DFT results

| formula | space group | case | functional | remark | result |
|---|---|---|---|---|---|
| Ti2Si2O7 | C2/c | - | r2SCAN+U | - | formation enthalpy -3.15 eV/atom |
| K8MnGa4Al3O16(OH)4 | P1 | - | r2SCAN | - | formation enthalpy -2.04 eV/atom |
| FeMnSe2I | P-1 | - | r2SCAN+rVV10 | the magnetic order is undecided | magnetic moment 0.12 Bohr magnetons per atom |
| TcTi2O6 | P-42_1m | - | a test of r2SCAN+U's magnetic order (no splitting calculated) | not an altermagnet, but too close in energy to one to be ranked | HSE06 mean altermagnetic band splitting 0.000 eV |
| Sn3O5Te | P21 | - | r2SCAN+rVV10 | - | formation enthalpy -1.63 eV/atom |
| (001)-oriented Nb2Fe2LuLaCa2SrAs2N6S surface | I4mm | - | r2SCAN | - | surface energy σ 0.52 J/m² |
| FeHfSi3 | Pba2 | - | r2SCAN | - | magnetic moment 0.00 Bohr magnetons per atom |
| Sr2MgMn2P2O2 | I4/mmm | - | r2SCAN | - | formation enthalpy -1.89 eV/atom |
| NbCrSn4 | F222 | - | PBEsol | - | formation enthalpy -0.03 eV/atom |
| CuMgNiCoSe4 | I-4 | - | r2SCAN+rVV10 | - | calculated density 5.04 g/cm^3; decomposition energy (negative if stable) 141 meV atom⁻¹; energy of cohesion 3.81 eV/atom; N(E_F) 0.39 per eV per atom |
| Ti2AlN | P63/mmc | (10-12) surface | r2SCAN | - | surface energy σ 2.23 J/m² |
| La2V2Ge3 | Pm | - | PET-OMat, harmonic, on a structure that the potential relaxed and DFT didn't | - | lowest zone-center optical phonon frequency (MLIP, imaginary shown as negative) 17 1/cm; ML-potential frequency of the top Gamma-point phonon excluding the LO shift 291 1/cm; phonon ω_min over cell-doubling q (ML potential, < 0 if imaginary) 9 1/cm; frequency of the most unstable phonon mode with a machine-learned interatomic potential (negative, or 0 if all modes are stable) 0 1/cm; highest phonon frequency from a machine-learned interatomic potential 291 1/cm; ⟨ω_ph⟩ (ML potential) 147 1/cm |